Crystal & Symmetry & System & Functional & Remark & Smallest-magnitude principal value of the ⁶⁹Ga hyperfine tensor [MHz] & ⁶⁹Ga principal hyperfine coupling constant (second largest in magnitude) [MHz] & Gallium-69 hyperfine parameter along the principal axis of strongest coupling [MHz] \\
\hline
β-Ga2O3 & - & complex formed by a Si-on-Ga substitution and a Ti-on-Ga substitution (Si_Ga–Ti_Ga), charge +1, spin 1/2, on the Ga site with 4 O at a mean 1.84 Å and the Ga site with 6 O at a mean 2.00 Å, about Cs symmetry, nucleus: Ga with 6 O at 1.93 to 2.08 Å, 3.07 Å from the atom with the most spin, mean of 2 alike & HSE06 & the isotropic part lacks core polarization & 121 & 122 & 126 \\
zinc-blende GaAs & F-43m & interstitial W, charge +2, spin 1, about C3v symmetry, nucleus: Ga with 4 As at 2.40 to 2.55 Å and 1 W at 2.56 Å, 2.56 Å from the atom with the most spin & HSE06 & the isotropic part lacks core polarization & -54.3 & -54.3 & -55.3 \\
wurtzite GaN & P63mc & complex formed by a Fe-on-Ga substitution and a Zn-on-Ga substitution (Fe_Ga–Zn_Ga), charge 0, spin 2, about C1 symmetry, nucleus: Ga with 4 N at 1.94 to 1.96 Å, 3.2 Å from the atom with the most spin & HSE06 & the isotropic part lacks core polarization & 20.9 & 21.6 & 26.5 \\
zinc-blende GaP & F-43m & Nb-on-Ga substitution (Nb_Ga), charge +1, spin 1/2, about D2d symmetry, nucleus: Ga with 4 P at 2.35 to 2.38 Å, 3.91 Å from the atom with the most spin, mean of 8 alike & HSE06 & the isotropic part lacks core polarization & 78.5 & 78.5 & 91.6 \\